PET-OMAD-S (machine-learned potential) run on orthorhombic Mo3ReS6Se2 (Imm2, #44), vanadium replacing Mo (next to 6 S), 1/6 substitution (remark: doubtful: it includes the strain energy of another functional's geometry) finished: substitution energy E_sub = -1.20 eV
r²SCAN+SOC run on ZrZn3 (P63/mmc), Nb substituting for Zr, 1 in 6 finished: substitution energy E_sub = 0.94 eV
r²SCAN+D3(BJ)-ATM run on monoclinic ordered In0.875Ga0.125P (Cm, #8), Ge_P center (site 5 of 8), 1/16 substitution (remark: doubtful: it includes the strain energy of another functional's geometry) finished: substitution energy E_sub = 1.60 eV
r2SCAN run on monoclinic Ca3Ga5 (P2_1/m, #11), Si_Ga center (site 1 of 3), 1/20 substitution finished: substitution energy E_sub = 0.06 eV